crystal & system & functional & remark & result \\
\hline
(110) face of silicon capped with hydrogen atoms & reaction H* + H* → H2(g) (recombinative desorption) at two top atoms that surface each other across a trough (Ge-H and Ge-H), slab model with a 1.25 nm² lateral cell & r2SCAN+rVV10 & this method missed its lab check on barriers & forward reaction barrier, Ea,fwd 1.84 eV; reverse activation energy from the adsorbed products 0.12 eV \\
Si(100)-(2×1):Cl with one Cl on each dimer atom & etch step (*Si)SiCl3 + HCl(g) → *SiH + SiCl4(g) (HCl breaking the last Si-Si back bond; once the site has reacted with 2 Cl2; Ge in place of one of the site's Si neighbours), periodic surface cell, 1.18 nm² in area & HSE06-D3(BJ)//r2SCAN+rVV10 with a ωB97M-V cluster correction & r2SCAN+rVV10 missed its lab check on barriers; a barrierless path may exist; a higher saddle may lie on the way; a lower path may exist; includes the strain of a crowded layer; other bonds change too; the saddle covers only a later part of the step & ETS − EIS 1.52 eV; transition-state energy relative to the separated reactants 0.29 eV \\
methylated amorphous SiO2 (a model of SiOCH), with 2.8 Si-CH3 and 1.4 OH per nm², carrying the product of O-H* + Ru(EtCp)2 → O-Ru(EtCp)* + EtCpH & reaction Ru(EtCp)* + H2 → RuH(EtCp)* + H* (with that H on an atom that held the fragment), 1.45 nm² cell & ωB97M-V//r2SCAN+rVV10 & not checked against measurements; one patch of a glass that a learned potential made; the precursor's own reaction is doubtful; the slab may have a lower form & surface reaction barrier starting from the adsorbed state 1.02 eV; transition-state energy relative to the separated reactants 0.52 eV; reaction energy to the adsorbed products, relative to the separated reactants 0.32 eV \\
amorphous Al2O3 with 7.2 OH per nm² & reaction [C2H3O2]* + Ru(EtCp)2 → EtCp* + [C2H3O2]Ru(EtCp)* (Ru(EtCp)2 = bis(ethylcyclopentadienyl)ruthenium) at a full inhibitor layer of acetic acid (bound by AcOH + OH* → C2H3O2* + H2O; 5.4 per nm²), 1.11 nm² cell & rev-vdW-DF2//r2SCAN+rVV10 & not checked against measurements; crowded by its periodic images; from a constrained structure, not a true saddle; one patch of a glass that a learned potential made; the reference layer relaxed to a lower form; the slab has a lower form & surface reaction barrier starting from the adsorbed state 5.21 eV \\
a-Si3N4 with an areal density of 4.3 per nm² for NH2 and 4.3 per nm² for NH & reaction [C2H3O2]* + Hf(MeCp)2Me2 → Me* + [C2H3O2]Hf(MeCp)2Me (Hf(MeCp)2Me2 = dimethylbis(methylcyclopentadienyl)hafnium) at a full inhibitor layer of acetic acid (bound by AcOH + NH2* → C2H3O2* + NH3; 4.3 per nm²), less one molecule per cell,, 1.16 nm² of surface per supercell & optB88-vdW//r2SCAN+rVV10 & not checked against measurements; crowded by its periodic images; from a constrained structure, not a true saddle; its edge-sharing tetrahedra may be unusually reactive; one patch of a glass that a learned potential made; the slab has a lower form & surface reaction barrier starting from the adsorbed state 1.77 eV \\
H-covered 4H-SiC(0001) & reaction H* + H* → H2(g) (recombinative desorption) at two neighbouring top atoms (Si-H and Si-H), 0.98 nm² cell & ωB97M-V//r2SCAN+rVV10 & r2SCAN+rVV10 missed its lab check on barriers; a spin crossing wasn't calculated & forward reaction barrier, Ea,fwd 3.63 eV; overall activation energy, largest rise from any state to a later one, with desorption included 3.65 eV \\
Ge(100)-(2×1):H with one H per dimer atom & reaction Ge-H* + SiH3Cl → Ge-SiH2Cl* + H2, 1.28 nm² of surface per supercell & rev-vdW-DF2//r2SCAN+rVV10 & r2SCAN+rVV10 missed its lab check on barriers & surface reaction barrier starting from the adsorbed state 1.84 eV; transition-state energy relative to the separated reactants 1.58 eV \\
clean InP(110) & reaction PH2C(CH3)3(g) → PHC(CH3)3* + H* (dissociative adsorption; PHC(CH3)3 goes to the In atom and H to the P atom) at two bonded surface atoms (bare In and bare P), 1.47 nm² cell & HSE06-D3(BJ)//r2SCAN+rVV10 & r2SCAN+rVV10 missed its lab check on barriers & E_act (adsorbed reactants → TS) 1.40 eV; transition-state energy relative to the separated reactants 0.04 eV; reverse barrier height 1.12 eV \\
bare anatase TiO2(101) & etch step *Ti + *OH + HBr(g) → *Ti-Br + H2O(g) (HBr turning OH into H2O; once the site has reacted with 1 HBr), 1.16 nm² cell & r2SCAN+rVV10 & not checked against measurements; the barrier may be largely the molecule's release from another site & E_act (adsorbed reactants → TS) 0.58 eV; transition-state energy relative to the separated reactants -0.19 eV; reverse activation energy relative to the adsorbed products 0.55 eV; overall activation energy (maximum energy rise from any state to any later state, desorption included) 0.85 eV \\
TiN(111), with a full layer of O in the places of the next N, and H on one O in three, carrying the product of O-H* + MoO2Cl2 → O-MoO2Cl* + HCl & reaction MoO2Cl* + H2 → (MoO2Cl·H2)* (with its H-H bond parted), 0.93 nm² of surface per supercell & optB88-vdW//r2SCAN+rVV10 & not checked against measurements; includes a surface proton's move; other bonds change too & surface reaction barrier starting from the adsorbed state 1.99 eV \\
monoclinic HfO2(-111) with hydroxyl coverages of 2.3 OH/nm² (terminal) and 2.3 OH/nm² (bridging) & reaction O-HfBr3* + H2O → O-HfBr2(OH)* + HBr (co-reactant's ligand exchange; following O-H* + HfBr4 → O-HfBr3* + HBr; the grafted Hf is bonded to two O and one OH of the surface), slab model with a 1.31 nm² lateral cell & ωB97M-V//r2SCAN+rVV10 & r2SCAN+rVV10 missed its lab check on barriers; a higher saddle may lie on the way; a lower path may exist; other bonds change too; the barrier may be largely the molecule's release from another site & barrier height referenced to the adsorbed state 1.58 eV; transition-state energy relative to the separated reactants -0.10 eV; ΔE‡_rev (referenced to an intermediate) 0.62 eV; overall activation energy, largest rise from any state to a later one, with desorption included 1.83 eV \\